[HSE06, as a correction to r2SCAN+rVV10] Sn2GeS3 in Pnma, (100) surface, against: TiO2: ionization potential from the HSE06 hybrid functional = 4.42 eV, E_vac − E_C (HSE06) = 3.28 eV
[DFT (r2SCAN)] Ho3Cu3AlSi2 in Amm2: bulk modulus K = 102 GPa
[r2SCAN+U] Sr7CrTa4V4O24 in P-42m, tetragonal: computed E_g^dir = 0.87 eV
[r2SCAN+rVV10] LiAc3GeTe3 in I4_132, cubic: shear elastic modulus = 25 GPa, E = 62 GPa
[DFT (r2SCAN)] Be2GeSiN4 in I-4, tetragonal: formation energy from the elements = -1.07 eV per atom
[DFT (r2SCAN)] NiZrN2 in R-3m, rhombohedral: formation energy from the elements = -0.94 eV per atom
[optB86b-vdW] Cs3Li2SiAs3 in C2/m, monoclinic: theoretical density = 4.32 g/cm³, E_compound − E_competing phases = -7 meV/atom
[DFT (r2SCAN)] TlCu2TaS4 in Ama2, orthorhombic: formation energy from the elements = -0.77 eV per atom
[DFT (r2SCAN)] MgZrRh2 in P6_3/mmc, hexagonal, (11-20)-oriented surface: vacuum work function = 4.11 eV
[DFT (r2SCAN)] Hf5Pb2H4 in I4/mmm, tetragonal: mean atomic volume = 16.6 A^3/atom
[DFT (r2SCAN)] KHf2TiN4 in Pm, monoclinic: mean atomic volume = 12.6 A^3/atom
[r2SCANh] CuMg31Ti7NbN32 in P1, triclinic: computed electronic band gap E_g with SOC included = 1.93 eV, theoretical density = 3.30 g/cm³, E_compound − E_competing phases = 59 meV/atom